Simulation summary

With LAK on r2SCAN geometries, we obtain for an O atom (bonded to 2 In and 2 Zn; 3.66 Å from the defect) at interstitial H (charge -1; as a hydroxyl; nearest metals Zn at 2.4 Å, Zn at 2.5 Å, In at 2.6 Å, Zn at 2.7 Å and In at 2.9 Å) in amorphous indium zinc oxide with an atomic In:Zn ratio of 1:5 (remark: such values missed their lab check; a learned potential made the glass; it may ionize in a larger cell; metals trap two of the electrons, and in HSE06 such forms are almost never as stable as charge +1) a quadrupole coupling C_Q of ¹⁷O of 2.54 MHz. With r2SCAN+rVV10, we obtain for one CO2 molecule in SiO₂ (amorphous, Si:OH = 6:1, model formula Si₃₆O₇₅H₆) (guest stationary in the most stable position of one cell, its centre 2.92 Å from the nearest atom of the empty glass, nearest guest–host pair O–H at 2.23 Å) (remark: the glass is a bond-switching model) a harmonic wavenumber of the guest with the glass held still (highest mode) of 2410 cm-1, a harmonic wavenumber of the guest with the glass held still (2nd highest mode) of 1350 cm-1, a harmonic wavenumber of the guest with the glass held still (3rd highest mode) of 640 cm-1, a harmonic wavenumber of the guest with the glass held still (4th highest mode) of 630 cm-1, a harmonic wavenumber of the guest with the glass held still (5th highest mode) of 130 cm-1 and a harmonic wavenumber of the guest with the glass held still (6th highest mode) of 110 cm-1. Calculations on a Pd-on-Si substitution in 3C-silicon carbide (F-43m) (defect charge +2, carrier-phonon scattering not included) with HSE06 (partly with r2SCAN force constants) + T-matrix and Boltzmann transport (remark: the same calculation in r2SCAN missed its lab check on dopants that give free carriers; the defect's scattering is probably a little low; may not be converged in the phonon mesh; from a small supercell, whose images affect the defect strongly) yield a threshold defect concentration (lowering the lattice thermal conductivity at 300 K by 10%) of 1.8e+18 cm⁻³ and a threshold defect concentration (lowering the lattice thermal conductivity at 300 K by 50%) of 4.9e+19 cm⁻³. Calculations on an N atom (in NH2; bonded to 2 H, and to Si of the surface; one of 2 alike) of reacted N2H4 (split into 2 × NH2 (on Si)) on bare (100)-oriented silicon surface with asymmetric dimers in a primitive (2×2) pattern (surface coverage 0.85 nm⁻²) with r2SCAN ΔSCF on r2SCAN+rVV10 geometries (remark: not checked against measurements; other products may be lower) yield a core-level N 1s binding-energy shift (relative to N bonded to 2 H and N in gaseous N2H4) of -2.70 eV, an initial-state part of the N 1s shift (relative to N bonded to 2 H and N in gaseous N2H4) of 0.08 eV and a final-state (screening) part of the N 1s shift (relative to N bonded to 2 H and N in gaseous N2H4) of -2.78 eV. With r2SCAN, we obtain for the B20 CoSi(001) / 7 atomic planes of Ta-terminated rock-salt TaN(111) / B20 CoSi(001) junction (listed from the bottom up, matched at 5:12:5 surface cells, strained by up to 2.7%, each crystal's close-packed rows turned from the last one's by 7° then 7°) (remark: an idealized interface) a net Bader charge per area of the lower CoSi of -5.0 e/nm², a net Bader charge per area of the TaN of 9.9 e/nm² and a net Bader charge per area of the upper CoSi of -4.9 e/nm². Calculations on an As DB with one Al, one Ga and one In back bond near the Al₂O₃/As-terminated In₀.₅Ga₀.₅As(001) interface (1.1 Å into the In0.5Ga0.5As from interface 1, the upper As-terminated (001) face of In0.5Ga0.5As against Al2O3, total charge 0, reaction: among the atoms of As• + HF, a step that breaks F-H and forms As-H) with r2SCAN (remark: one path at one site in one model; a more direct path may be much lower; not checked against measurements) yield an energy of the transition state relative to the neutral dangling bond alone and HF in the gas of 0.03 eV. With r2SCAN+rVV10, we obtain for the reaction HfCl4 → HfCl3* + Cl* at a full inhibitor layer of butylphosphonic acid (bound by BuPO3H2 → PC4H10O3* + H*; 3.8 per nm²), less one molecule per cell, on clean C54-TiSi₂(001) surface (cell footprint 1.57 nm²) (remark: not checked against measurements; other bonds change too; the slab has a lower form) a reaction energy (from the separated reactants to the adsorbed products) of -1.57 eV. With ωB97M-V//ωB97X-D3(BJ), we obtain for gaseous IrCp(N2) (name: (cyclopentadienyl)(dinitrogen)iridium) a change in the cation's energy on relaxing from the neutral's geometry of -0.29 eV and a change in the anion's energy on relaxing from the neutral's geometry of -0.18 eV.